Computed values

Q: What does ωB97M-V without VV10//ωB97X-D3(BJ) give for gaseous MnOF2 (name: difluorooxomanganese) (remark: not checked against measurements)?
A: The mean electronic polarisability at zero frequency is 4.77 Å^3.

Q: What does HSE06 (partly with r2SCAN force constants) + T-matrix give for Hf at the Al position in aluminium arsenide (AlAs) (q = +1) (remark: not checked against measurements; the defect's scattering is probably a little low; a weak resonance can come from the cell's size)?
A: The phonon-scattering resonance frequency f_res is 1.7 THz.

Q: What does r2SCAN+rVV10//rev-vdW-DF2 give for the formation of SiHN(C(CH3)(NCH(CH3)2))(CH(CH3)2) and atomic hydrogen from SiH2N(C(CH3)(NCH(CH3)2))(CH(CH3)2) on Ni-terminated δ-Ni2Si(100) (all species adsorbed, axes b < a < c) (remark: the same calculation in rev-vdW-DF2 missed its lab check)?
A: The activation energy from the adsorbed reactant is 0.32 eV.

Task: estimate the ωB97M-V//ωB97X-D3(BJ) result for gaseous InCl3(PH3) (name: trichloro(phosphine)indium) (remark: DFT may falsely share the charge between the ion's pieces).
Answer: E_cation(relaxed, weakly bound fragments) − E_cation(neutral geometry) -1.36 eV